Computed values

When the clean p(2×2)-reconstructed Si(100) surface with asymmetric (buckled) dimers after uptake of 5.1 HBr/nm² (surface area of 1.18 nm² per cell) is calculated with r2SCAN+rVV10 (remark: a rebuilt layer, which a real surface needn't reach; this method missed its lab check on level shifts), the energy of the slab's highest occupied electronic state, with the vacuum level at zero is -5.89 eV and the conduction band minimum of the slab relative to vacuum is -4.47 eV.
When the etch step (*O)SiF3 + COF2(g) → *OCOF + SiF4(g) (COF2 breaking the last Si-O back bond; once the site has reacted with 2 HF) on amorphous SiO2 with 4.1 OH per nm² (at the Si that starts bonded to F at 1.56, F at 1.57, F at 1.57 and O at 1.60 Å, whose 1.60 Å bond breaks, 1.45 nm² cell) is calculated with r2SCAN+rVV10 (remark: one patch of a glass that a learned potential made; one site of one small amorphous model; the surface is metastable, as it has a lower form), the E_HOMO − E_vac of the slab (after the step, any gaseous product desorbed) is -7.92 eV, the bottom of the slab's unoccupied states relative to vacuum at the end of the step, with any evolved gas removed is -1.66 eV and the change in outward dipole moment per cell after the reaction step and removal of any gaseous product, relative to the surface before the step is 0.06 e Å.